Simulation summary

We ran optB88-vdW on tetragonal Rh₂TiTa₃ (P4mm, No. 99) and found that its mean density of states in a window of roughly ±0.2 eV centred on E_F is 0.872 states/eV per atom. We ran hybrid DFT (HSE06) on rhombohedral Cu₃Sc₂Mg₂ (R3̄m, No. 166) and found that its mean density of states in a window of roughly ±0.2 eV centred on E_F is 0.417 states/eV per atom. We ran DFT-PBEsol on orthorhombic Pb₃SnC₂Ge₂ (Pmm2, No. 25) and found that its mean density of states in a window of roughly ±0.2 eV centred on E_F is 0.284 states/eV per atom. When orthorhombic CuRu (Pmma, No. 51) is calculated with DFT-PBEsol (remark: doubtful), the mean density of states in a window of roughly ±0.2 eV centred on E_F is 0.952 states/eV per atom and the ⟨v_F⟩ is 2.974 10⁵ m/s. We ran DFT-PBEsol on orthorhombic Hf₃Se (Cmcm, No. 63) (on the lattice of Ti3Se) and found that its mean density of states in a window of roughly ±0.2 eV centred on E_F is 0.427 states/eV per atom. We ran hybrid DFT (HSE06) on monoclinic PdKRb₂Cl₅F (Cm, No. 8) (remark: doubtful: the average over energy may be far from the value at the Fermi level itself, and can even change the other way) and found that its mean density of states in a window of roughly ±0.2 eV centred on E_F is 0.511 states/eV per atom. We ran DFT (r2SCAN) on tetragonal AlMoV₄ (P4/mmm, No. 123) (at 6 GPa) and found that its mean density of states in a window of roughly ±0.2 eV centred on E_F is 0.751 states/eV per atom. We ran DFT (r2SCAN) on orthorhombic GaY₃Se₂ (Immm, No. 71) and found that its mean density of states in a window of roughly ±0.2 eV centred on E_F is 0.205 states/eV per atom. When orthorhombic Hf₂Ti₂CN₃ (Imm2, No. 44) (on the lattice of Ti2Nb2CN3) is calculated with DFT-PBEsol, the mean density of states in a window of roughly ±0.2 eV centred on E_F is 0.311 states/eV per atom. We ran DFT (LDA) on hexagonal TaS (P6̄m2, No. 187) and found that its mean density of states in a window of roughly ±0.2 eV centred on E_F is 0.572 states/eV per atom and its ⟨v_F⟩ is 6.645 10⁵ m/s. We ran DFT (r2SCAN) on orthorhombic Ru₂Ti₂C₃N (Cmmm, No. 65) (on the lattice of Ti2Nb2C3N) and found that its mean density of states in a window of roughly ±0.2 eV centred on E_F is 0.629 states/eV per atom. We ran optB88-vdW on cubic AlNiRhTi (F4̄3m, No. 216) and found that its mean density of states in a window of roughly ±0.2 eV centred on E_F is 0.903 states/eV per atom and its ⟨v_F⟩ is 2.679 10⁵ m/s. When hexagonal SnPd₂Zr (P6₃/mmc, No. 194) is calculated with r²SCAN+rVV10, the mean density of states in a window of roughly ±0.2 eV centred on E_F is 0.595 states/eV per atom. When rhombohedral SnPdS₂ (R3̄m, No. 166) is calculated with DFT (r2SCAN), the mean density of states in a window of roughly ±0.2 eV centred on E_F is 0.541 states/eV per atom, the ⟨v_F⟩ is 5.862 10⁵ m/s, the directionally averaged bare plasma frequency is 5.550 eV, the bare in-plane plasma frequency ω_p,ab is 5.526 eV, the Drude plasma frequency for light polarized along c is 5.596 eV and the orientation-averaged ρλ product is 10.41 10⁻¹⁶ Ω m². When ZrPtNi4 (F-43m) (at 7.5 GPa) is calculated with HSE03, the mean density of states in a window of roughly ±0.2 eV centred on E_F is 0.612 states/eV per atom. We ran HISS on hexagonal InSn₂Au₃ (P6̄m2, No. 187) and found that its mean density of states in a window of roughly ±0.2 eV centred on E_F is 0.307 states/eV per atom. When orthorhombic Al₄RhMo₃ (Cmmm, No. 65) is calculated with DFT (LDA), the mean density of states in a window of roughly ±0.2 eV centred on E_F is 0.604 states/eV per atom. We ran r²SCAN+rVV10 on MgScCuSn (F-43m) (remark: doubtful) and found that its mean density of states in a window of roughly ±0.2 eV centred on E_F is 0.364 states/eV per atom and its ⟨v_F⟩ is 4.888 10⁵ m/s. We ran HSE12 on rhombohedral Bi₂YLa (R3̄m, No. 166) (+1% biaxial strain in the (10-10) plane) and found that its mean density of states in a window of roughly ±0.2 eV centred on E_F is 0.079 states/eV per atom, its strain energy per atom is 2.110 meV per atom and its average in-plane stress (tensile positive) is 0.984 GPa. We ran DFT-PBEsol on tetragonal AuAg₂MnS₄ (I4̄2m, No. 121) (+1% biaxial strain in the (001) plane, other dimensions held) and found that its mean density of states in a window of roughly ±0.2 eV centred on E_F is 0.390 states/eV per atom, its spin polarization near the Fermi level is 68.79 %, its max. atomic spin moment m_s is 2.054 Bohr magnetons, its strain energy per atom is 2.065 meV per atom and its average in-plane stress (tensile positive) is 1.575 GPa. When tetragonal Ag₂MgCa₃ (P4/mmm, No. 123) is calculated with hybrid DFT (HSE06), the mean density of states in a window of roughly ±0.2 eV centred on E_F is 0.643 states/eV per atom. When rhombohedral AlNb₂C (R3m, No. 160) is calculated with WC, the mean density of states in a window of roughly ±0.2 eV centred on E_F is 0.391 states/eV per atom and the ⟨v_F⟩ is 4.884 10⁵ m/s. We ran DFT-PBEsol on MgScCu2 (P63/mmc) and found that its mean density of states in a window of roughly ±0.2 eV centred on E_F is 0.759 states/eV per atom, its modulus of rigidity (Hill average) is 34.91 GPa, its Young's modulus E in the Hill approximation is 92.38 GPa, its elastic stiffness coefficient c11 is 130.2 GPa, its elastic stiffness coefficient c12 is 69.34 GPa and its elastic stiffness coefficient c13 is 55.92 GPa. We ran SG4 on rhombohedral GaAl₂B₆ (R3̄m, No. 166) and found that its mean density of states in a window of roughly ±0.2 eV centred on E_F is 0.126 states/eV per atom. When Hf2PtPd (Cmmm) is calculated with TM, the mean density of states in a window of roughly ±0.2 eV centred on E_F is 0.895 states/eV per atom and the ⟨v_F⟩ is 5.280 10⁵ m/s. When Ni4Au (R-3m) (at 4 GPa) is calculated with DFT-PBEsol, the mean density of states in a window of roughly ±0.2 eV centred on E_F is 1.506 states/eV per atom, the spin polarization near the Fermi level is -75.67 % and the max. atomic spin moment m_s is 0.680 Bohr magnetons. When CoMoF6 (R-3) is calculated with optB88-vdW (remark: not the ground state), the mean density of states in a window of roughly ±0.2 eV centred on E_F is 1.565 states/eV per atom, the spin polarization near the Fermi level is 16.40 % and the max. atomic spin moment m_s is 2.323 Bohr magnetons. When orthorhombic Cu₂AgMo (Pmm2, No. 25) is calculated with mBEEF, the mean density of states in a window of roughly ±0.2 eV centred on E_F is 0.664 states/eV per atom and the ⟨v_F⟩ is 3.124 10⁵ m/s. We ran TPSS on orthorhombic ZrTe (Pnma, No. 62) (on the lattice of TiTe) and found that its mean density of states in a window of roughly ±0.2 eV centred on E_F is 0.486 states/eV per atom. We ran optPBE-vdW on tetragonal PdNb₂ (I4/mcm, No. 140) and found that its mean density of states in a window of roughly ±0.2 eV centred on E_F is 1.134 states/eV per atom. We ran AM05 on FeP (Cmcm) and found that its mean density of states in a window of roughly ±0.2 eV centred on E_F is 0.633 states/eV per atom and its ⟨v_F⟩ is 3.496 10⁵ m/s. We ran DFT-PBEsol on B2 PtSc and found that its mean density of states in a window of roughly ±0.2 eV centred on E_F is 0.631 states/eV per atom, its ⟨v_F⟩ is 6.923 10⁵ m/s, its modulus of rigidity (Hill average) is 44.37 GPa, its Young's modulus E in the Hill approximation is 121.4 GPa, its elastic stiffness coefficient c11 is 191.0 GPa and its elastic stiffness coefficient c12 is 133.6 GPa.